At the GGA-PBE level, Mg2SnZn3S3Se3 (P31m) (remark: doubtful: the cell and its end members may not have kept one structure) shows an enthalpy of mixing ΔH_mix from the P3m1 end members MgZnSSe and SnZnSSe of 54.35 meV/atom.